Calculated properties

formula	space group	system	method	result
WSSe	-	P substituting for S in a sheet, 1 in 12	PBEsol	cell parameter a 3.208 Å; length of lattice vector b 5.549 Å; distance between the outermost atomic planes 3.378 Å; average distance from the impurity site to the 3 nearest atoms 2.447 Å; relative change in area per atom 0.007 %
CuScS2(11-20)	P3m1	5.6 Å film	HSE06	VBM depth below vacuum 5.64 eV